r²SCAN0 run on CaMnF5 in C2/c, No. 15, Cd_Ca defect, 1/4 substitution (remark: not the ground state) finished: theoretical ε(lowest unoccupied) − ε(highest occupied) = 4.117 eV, total magnetic moment per cell = 16 μ_B, highest spin moment of any atom = 3.786 μ_B
GAM run on Ga3Al2N2As3 in Cm, No. 8 finished: theoretical ε(lowest unoccupied) − ε(highest occupied) = 0.000 eV
DFT-LDA run on Ga7AlP4As4 in P3m1, No. 156, Ge_As defect (site 4 of 4), Ge doping level: 25% finished: theoretical ε(lowest unoccupied) − ε(highest occupied) = 0.000 eV
DFT-LDA run on MgCd5Se4Te2 in P3m1, Cl substituting for Se (site 3 of 4), 1 in 12 finished: theoretical ε(lowest unoccupied) − ε(highest occupied) = 0.000 eV
HSE06 hybrid DFT run on In6AlAs4Sb3 in Cm, No. 8, Pb_In defect (site 3 of 6), 1/18 substitution finished: theoretical ε(lowest unoccupied) − ε(highest occupied) = 0.000 eV
r2SCAN meta-GGA run on Ga7AlN8 in P3m1, No. 156, C_N defect (site 6 of 8), C doping level: 4.17% finished: theoretical ε(lowest unoccupied) − ε(highest occupied) = 0.000 eV
HISS run on tetragonal BaWO4, Ag_W defect, 1/4 substitution finished: theoretical ε(lowest unoccupied) − ε(highest occupied) = 2.619 eV, total magnetic moment per cell = 3 μ_B, highest spin moment of any atom = 0.814 μ_B
PBE0-1/3 run on MgH6Cu3O6Cl2 in P-3m1 finished: theoretical ε(lowest unoccupied) − ε(highest occupied) = 6.102 eV, highest spin moment of any atom = 0.777 μ_B